Calculated properties

ωB97X-D3(BJ) gives gaseous CoCp(CO)(py)⁻ (doublet, anion of: carbonyl(cyclopentadienyl)(pyridine)cobalt) a min. Co-C distance (centre to ligand) of 1.803 angstrom, a center-to-ligand d$_{max}$(Co–C) of 2.391 angstrom, a Co–N distance of 1.987 angstrom, a C–Co–Cp(centroid) angle of 125 deg, an angle subtended at Co by C and N of 105 deg and a Cp(centroid)–Co–N of 130 deg.